Calculated properties

## beta-N4Si3, Os substituting for Si, charge +1, spin 1/2, about Cs symmetry
PBEsol on HSE06 geometries results
N↑ − N↓ summed over all N atoms: 0.44 electrons
N↑ − N↓ summed over all Os atoms: 0.51 electrons
N↑ − N↓ summed over all Si atoms: 0.05 electrons